| Formula | Space group | Theory | Remark | Hole mass (harmonic mean over directions) [m_e] |
|---|---|---|---|---|
| Cs₃NaS | Pm-3m, #221 | PBEsol | doubtful: the gap is so narrow that the bands may be inverted | 0.893 |